DFT results

Formula & Space group & System & Theory & Remark & Result \\
\hline
P4̅m2 InAlP2 with Se at 1.4×10²¹ cm⁻³ on 6.25% of P sites & - & ordered alloy, neutral dopants in a periodic supercell, undoped r2SCAN lattice parameters, without SOC & HSE06 on r²SCAN geometries & this method missed its lab check & m_opt,∥c (undoped host, RBA, matched electron concentration) 0.365 mₑ; in-plane (⊥ c) electron optical mass for the rigid-band host at equal carrier concentration 0.487 mₑ \\
amorphous phase of SnO2 & - & reaction Sn-O + CH3OH → Sn-OCH3 + H-O of one molecule with one Sn-O bond, breaking one 2.09 Å bond picked to give a low-energy product, where the target Sn has 6 bonds to O and the outgoing O has 3 to Sn, the breaking one meeting the others at 106° and 124° & r²SCAN on r²SCAN+rVV10 geometries & barely checked against measurements; a learned potential made the glass; other bonds change too; probably about 0.2 eV too low, to judge by coupled cluster on molecules; the search is unsure in glasses with a metal; includes the molecule's move from another atom, where it may react more easily; a higher saddle may lie on the way & E_TS − E(lowest state of the molecule beside the bond) 1.15 eV \\
[Cu(H2PO4)2(H2O)3]/[Cu(H2PO4)2(H2O)]⁻ + 2 H2O couple in water & - & ligand, in any protonation state: phosphate & PBE0-D3(BJ)/SMD//B3LYP-D4 with 12 explicit outer waters & the method's mean absolute error on like measurements is 0.19 V & standard-state reduction potential referenced to SHE -0.09 V \\
magnesium aluminate spinel & - & Pt in an interstitial position (Pt_i) & r²SCAN with HSE06 band edges & a lower state may be missing; spin-orbit coupling matters here, and is left out; less sure for a partly filled d or f shell; an unsure finite-size correction; the host's gap may be too narrow; the guest may have taken a host atom's site & (4+/2+) CTL above the VBM 2.33 eV; (4+/2+) CTL below the CBM 4.85 eV \\
bare InAs(110) & - & etch step *AsH + HF(g) → F (on 1 In) + *AsH-H (HF splitting its H-F bond; once the site has reacted with 1 HF), 1.57 nm² cell & r²SCAN+rVV10 & the saddle covers only a later part of the step; so low a frequency is only rough & ν_imag(TS) (lower bound) 199 cm-1 \\
1,3-cyclohexadiene on Rh(111) at a precoverage of 3.0×10¹⁴ PF3 cm⁻² & - & 1.01 nm² cell, chd: 1,3-cyclohexadiene & rev-vdW-DF2 & - & nearest surface Rh distance from adsorbate C 2.14 Å; r_max(C–C), adsorbate-internal bonds 1.52 Å \\
V_O with added F near the a-Al2O3/a-SiO2 interface & - & 2.1 Å into the a-Al2O3 from interface 1 & HISS & one site in one model; a metastable level in HSE06; includes a wider rearrangement of the stack; the same calculation in HSE06 missed its lab check & trap energy E_T − E_V for the 0/-1 transition, with respect to the a-Al2O3 valence band 5.05 eV \\
monoclinic ZrO2 & P21/c & Cl on O's site next to Si on Zr's site, charge 0, spin 1/2, on the O site with 3 Zr at a mean 2.09 Å, about C1 symmetry, nucleus: Cl with 1 Si at 2.35 Å, 2 Zr at 2.54 Å and 1 O at 2.70 Å, part of the defect, 2.54 Å from the atom with the most spin & PBEsol on HSE06 geometries & this charge is never the stable one; the isotropic part lacks core polarization; in a test radical the isotropic part was over 25% off the all-electron value & a_iso(³⁵Cl) 0.02 MHz; anisotropic ³⁵Cl hyperfine parameter b (A∥ = a + 2b) 0.61 MHz \\
4H-silicon carbide & No. 186 & C–Mg defect pair (C_i–Mg_Si), cubic-like Si lattice site (k), N↑ − N↓ = 0 at charge +2 and 1 at charge +1 (moments in μB), local-minimum but not lowest-energy structure at charge +1 & DD-r²SCAN & the same atoms are lower as another defect; such barriers missed their lab check, and real ones can be far lower & Marcus electron-capture barrier, q = +2 1.62 eV; classical hole capture barrier at charge +1 from the configuration coordinate diagram 0.18 eV; Marcus barrier for hole capture in charge state +1 0.13 eV \\
copper & No. 225 & cleavage fracture on a (100) plane decorated with Sc_Cu substitutional defects, 1 Sc per 4 primitive in-plane unit cells (planar density 3.92 × 10¹⁴ cm⁻²), electrically neutral cell, fracture plane between layers 1.79 Å apart, Sc inside the crystal before fracture & r2SCAN & - & Bader charge on Sc 1.48 e; shortest Sc-Cu interatomic distance 2.527 Å; expansion perpendicular to the sheet 0.29 Å \\
hydroxylated wurtzite ZnO(0001) surface with 5.6 OH per nm² in bridge sites & - & surface Zn atom (bonded to 4 O, and to F of the adsorbate; 1.1 Å below the adsorbate-free surface's top heavy atom) beside reacted ClF3 (split into ClF2 (on O and Zn) and F (on Zn)), coverage 0.92 × 10¹⁴ cm⁻² & r²SCAN on r²SCAN+rVV10 geometries & the slab has an unscreened polarization field; other products may be lower & ground-state q_Bader(Zn) 1.35 e; final-state partial charge on Zn from Bader analysis, including the charge of the core hole 1.94 e \\
a Ga vacancy near the interface of Si3N4 on the polar faces of Al0.25Ga0.75N & - & 0.7 Å into the Al0.25Ga0.75N from interface 1, the metal face, (0001), of Al0.25Ga0.75N against Si3N4, at a site bonded to 4 N & HISS & one site in one model; a metastable level in HSE06; the same calculation in HSE06 missed its lab check & (0/-1) charge transition level above the VBM of Al0.25Ga0.75N 2.18 eV \\
hexagonal lanthanum oxide & - & substitutional C on the La site (C_La), total magnetization (μB): 1 for q = -4, 0 for q = -5 & HISS & the same atoms are lower as another defect; an unsure charge correction; such values missed their lab check & reorganization energy in charge state -4, from the optimized geometry of charge state -5 1.10 eV; Huang-Rhys parameter for charge state -4, from the relaxed geometry of charge state -5 51; energy of the effective phonon mode at charge -4, 1D configuration coordinate for the -4/-5 transition 17 meV; reorganization energy in charge state -5, from the optimized geometry of charge state -4 1.05 eV; Huang-Rhys parameter for charge state -5, from the relaxed geometry of charge state -4 37; energy of the effective phonon mode at charge -5, 1D configuration coordinate for the -4/-5 transition 23 meV \\
reaction SiH4* → SiH3* + H* on Si-terminated tetragonal MoSi2(112) precovered with 3.6 (Cp) per nm² & - & periodic surface cell of 1.65 square nanometres & optB88-vdW//rev-vdW-DF2 & the same calculation in rev-vdW-DF2 missed its lab check on clean surfaces' barriers; the barrier may be too high, as the path starts above the reactants' lowest state; the layer rearranges into a higher form than its reference, and a lower one may exist; the search may have missed a lower arrangement of the layer & reaction barrier measured from the adsorbed reactant 1.12 eV; apparent activation energy relative to the gas-phase reactant 0.82 eV \\
CH3OH adsorbed on Ir(111) precovered with 1.9 (MeCp) per nm² & - & 1.61 nm² cell & rev-vdW-DF2 & - & q_Bader(ads) -0.07 e; Δφ on adsorption 0.10 eV; highest harmonic wavenumber of the adsorbate 3319 cm-1 \\
La- and Nb-codoped o-ZrO2 (Pca2₁), La at 6.25% and Nb at 6.25% of the cation sublattice & - & (001) film with ε_xx = ε_yy = 0% in the film plane, one Zr28La2Nb2O64 SQS supercell, homogeneous reversal, former spacer layers carrying the polarization afterwards and former polar layers acting as spacers & r²SCAN+rVV10 & - & mean anion–cation relative displacement 0.557 Å; average dynamical charge per anion along the switching path -1.98 e \\
reaction CN* → C* + N* on Sc/Si-terminated ScSi(010) (axes c < a < b) & - & - & harmonic transition-state theory on r²SCAN+rVV10//rev-vdW-DF2 & the same calculation in rev-vdW-DF2 missed its lab check on barriers; a lower minimum than the products' lies just after the saddle & log10 of the reverse reaction rate per site in s⁻¹ at unit coverages and 300 °C 4.3 \\
sapphire (alumina) & - & Cl–C defect pair (Cl_O–C_Al), charge 0, C1 symmetry, local vibrational mode: the highest of 2 & PBEsol at r²SCAN's lattice & its lab check passed, but had no case like this & harmonic vibrational frequency 1051 cm-1 \\
c-boron arsenide & - & H–C defect pair (H_i–C_As), charge 0, C3v symmetry, local vibrational mode: the 4th highest of 9 & r2SCAN & - & harmonic vibrational frequency shift on substituting ¹³C for the defect's ¹²C -14.4 cm-1 \\
amorphous indium gallium oxide with an atomic In:Ga ratio of 1:1 & - & In atom (neighbours O at 2.07, 2.10, 2.14, 2.25 and 2.31 Å; nearest metal Ga at 3.28 Å; 3.21 Å from the defect) at an O vacancy (charge +2; the missing O was bonded to 3 In; nearest metals In at 2.7 Å, In at 2.7 Å, Ga at 2.8 Å, In at 2.9 Å and In at 3.2 Å) & LAK on r²SCAN geometries & such values missed their lab check, which had only other elements; a learned potential made the glass & quadrupole coupling constant C_Q of ¹¹⁵In 160 MHz; asymmetry parameter η of the electric field gradient tensor 0.19 \\
wurtzite gallium nitride & No. 186 & Ca–Ca defect pair (Ca_Ga–Ca_Ga), charge -1, spin 1/2, about Cs symmetry, nucleus: N with 2 Ga at 1.91 Å and 2 Ca at 2.24 to 2.29 Å, with the most spin & DD-PBE0 on HSE06 geometries & - & isotropic hyperfine parameter A_iso of ¹⁴N 20.3 MHz; nitrogen-14 anisotropic hyperfine parameter (A∥ − a)/2 36.4 MHz; e²Qq/h (¹⁴N) 5.06 MHz; Voronoi atomic spin population ρ 0.793 electrons \\
an O vacancy with added S near the interface of amorphous Al2O3 on β-Ga2O3(-201) & - & 1.1 Å into the amorphous Al2O3 from interface 1 & HSE06 & one site in one model; not checked against measurements & binding energy of S relative to a free S atom (positive if bound), charge state +1 before and after binding 3.44 eV; binding energy of S relative to a free S atom (positive if bound), charge state 0 before and after binding 5.14 eV; binding energy (positive if bound) relative to a free S atom (Fermi level at the CBM of β-Ga2O3) 5.14 eV \\
Al-doped layered hexagonal ZnO with charge-compensating cation vacancies (Al on 12.5%, vacancies on 6.25% of cation sites), layers held flat & - & fully relaxed Zn39Al6O48 supercell, one special quasi-random structure & r²SCAN+rVV10 & not checked against measurements & ΔE relative to wurtzite 57.0 meV per formula unit \\
In2O3 (amorphous) & - & O atom (bonded to 4 In at 2.12 to 2.23 Å) (the higher in coupling of 2 such), non-defective cell, melt-quench realization 7 & LAK on r²SCAN geometries & such values missed their lab check; a learned potential made the glass & C_Q(¹⁷O) 2.17 MHz \\
amorphous phase of In-Ga-Zn-O with 1:4:1 cation stoichiometry & - & Ga atom (bonded to 5 O; 2.83 Å from the defect) at interstitial H (charge +1; as a hydroxyl; nearest metals Ga at 2.5 Å, Ga at 2.5 Å, Ga at 2.8 Å, Ga at 2.8 Å and In at 3.0 Å) & r2SCAN & such values missed their lab check; a learned potential made the glass & C_Q(⁷¹Ga) 15.9 MHz; asymmetry parameter η of the electric field gradient tensor 0.59 \\
ordered inverse spinel zinc orthostannate & No. 91 & As in an interstitial position (As_i) & DD-RSH-CAM & a lower state may be missing; the guest may have taken a host atom's site; this method missed its lab check & maximum stable charge state 5 e \\
molybdenum & No. 229 & ordered V-for-Mo substitution (1 per 16 Mo sites), charge-neutral Mo15V cell with Pm-3m symmetry, uniaxial tensile loading along [100], all other stress components relaxed to zero & r2SCAN & - & volume strain ε_V in tension at ε = 1% 0.5 %; volume strain ε_V in tension at ε = 2.5% 1.2 %; volume strain ε_V in tension at ε = 5% 2.5 %; volume strain ε_V in tension at ε = 7.5% 3.7 %; volume strain ε_V in tension at ε = 10% 4.7 %; volume strain ε_V in tension at ε = 12.5% 5.3 % \\
Ga_As defect near the Al2O3-on-In0.5Ga0.5As(110) interface & - & site 3.1 Å inside In0.5Ga0.5As from interface 1, where the upper (110) face of In0.5Ga0.5As meets Al2O3, with 2 Ga and 2 In nearest neighbours & HSE06 & one site in one model; one charge is only metastable; this method missed its lab check; includes rebonding & ΔQ = (Σ m_i ΔR_i²)^½ between charge states 0 and -1 17.7 amu^½ Å \\
interstitial H in amorphous In-Sn-Zn oxide (In:Sn:Zn = 3:1:2) & - & mean over sites & DD-PBE0 + transition-state theory with r²SCAN prefactors & a learned potential made the glass; not checked against measurements; in r2SCAN it would probably ionise first at some sites; a larger cell would probably lower r2SCAN's barrier at some sites & base-10 logarithm of the transition-state-theory rate (per second) of the lowest-barrier H hop between metal neighbors, q = -1, 100 °C 2.5; base-10 logarithm of the transition-state-theory rate (per second) of the lowest-barrier H hop between metal neighbors, q = -1, 250 °C 5.6 \\
amorphous Zn2SiO4 & - & reaction Si-O + H2 → Si-H + H-O of one molecule with one Si-O bond, at one 1.62 Å bond picked for a low transition state, with the attacked Si bonded to 4 O, and the leaving O to 1 Si and 2 Zn at angles of 120° and 141° to the bond & transition-state theory on r²SCAN+rVV10 & not checked against measurements; a learned potential made the glass; other bonds change too; may be several orders of magnitude too high; the search is unsure in glasses with a metal; reducing the cations instead may be far more favourable; rough, as the saddle's unstable mode wasn't resolved; the attacked bond doesn't fully break; no tunnelling or back reaction & log10 of the first-order rate constant in s⁻¹ at 25 °C for a molecule adjacent to the bond -5.0; log₁₀ of the pseudo-first-order rate constant per bond in s⁻¹, in equilibrium with gas at 1 bar and 25 °C -19.6 \\
amorphous-phase HfOF2 & - & reaction Hf* + 4 F* + HI(g) → Hf vacancy + HfF3I(g) + HF(g) at a top Hf atom (originally bonded to 6 F), in-plane supercell area: 1.39 nm2 & HSE06-D3(BJ)//r²SCAN+rVV10 & r2SCAN+rVV10 missed its lab check on which materials etch; one site of one small amorphous model & overall ΔE per removed atom 2.77 eV \\
β-gallium oxide & No. 12 & substitutional Fe on the Ga site (Fe_Ga), charge -1, spin 2, on the Ga site with 6 O at a mean 2.00 Å, about Cs symmetry, nucleus: Fe with 6 O at 2.01 to 2.22 Å, part of the defect and with the most spin & HSE06 & transition-metal guests' couplings missed their lab check; the orbital term is left out, and may be large & principal value of A(⁵⁷Fe) closest to zero -10.2 MHz; ⁵⁷Fe hyperfine principal value of intermediate magnitude -24.9 MHz; largest-magnitude principal value of the ⁵⁷Fe hyperfine tensor -29.8 MHz; ⁵⁷Fe Fermi contact hyperfine term due to core spin polarization -31.3 MHz \\